First-principles data

orthorhombic Hf3TiCN3 (space group Pmmm, no. 47) by MS0 → cell volume per atom 11 Å^3/atom
tetragonal YCuIn3 (space group I4mm, no. 107) by GGA-PBEsol → electronic DOS in a window of about ±0.2 eV centered on the Fermi energy 0.225 states/eV per atom, Hill-averaged shear modulus G_H 34.16 GPa, VRH Young's modulus 88.93 GPa, C11 112.1 GPa, C12 56.09 GPa, C13 54.11 GPa
hexagonal manganous oxide (space group P6_3mc, no. 186), at the lattice parameters of CdO by SevenNet-0 (machine-learned potential) → lowest zone-center optical phonon frequency (negative if imaginary) 96.01 1/cm
Zr3S3Se2Te (space group R3) by HSE06+D3(BJ) → theoretical E_gap 0.7 eV
trigonal Ga2AlN3 (space group P3m1, no. 156), at 10 GPa by r²SCAN → (V − V_0)/V_0 -4.418 %
tetragonal Ti5Ru (space group P4/mmm, no. 123) by LDA+SOC → electronic DOS in a window of about ±0.2 eV centered on the Fermi energy 1.415 states/eV per atom
monoclinic V10CrMo (space group C2/m, no. 12) by HSE12s (remark: doubtful: it relaxed to a cell whose proportions differ from the given one's by over 8%) → electronic DOS in a window of about ±0.4 eV centered on the Fermi energy 0.826 states/eV per atom
orthorhombic Hf2RuN3 (space group Immm, no. 71) by PET-MAD-S 1.6 (machine-learned potential) → cell volume per atom 11 Å^3/atom
cubic Rb2SrOsO6 (space group Fm-3m, no. 225) by GGA-PBEsol → incompressibility 79 GPa
tetragonal Nb2IrPd (space group P4/mmm, no. 123) by N12 → formation energy -0.4 eV atom⁻¹
cubic HfTiMo2 (space group Fm-3m, no. 225) by GGA-PBEsol → lowest zone-center optical phonon frequency (negative if imaginary) 144.1 1/cm, λ 1.418, electronic MFP λ_e (T = 300 K) 2.049 nm
rhombohedral dilithium cyanamide (space group R-3m, no. 166) by GGA-PBEsol → formation energy -0.7 eV atom⁻¹